amorphous HfO2 with 6.7 OH per nm², Ti atom (bonded to 4 F, and to 2 O of the surface) of intact adsorbed TiF4, coverage 0.84 per nm²; r2SCAN+rVV10 (remark: one small patch, and a learned potential made the glass; partly dissociated, with a bond stretched by over 18%; a bond of the surface opens); shortest bond length Ti-F: 1.77 Å; longest bond length Ti-F: 2.08 Å; shortest bond length Ti-O (to the surface): 1.98 Å; longest bond length Ti-O (to the surface): 2.03 Å; height above the adsorbate-free surface's top heavy atom: 0.0 Å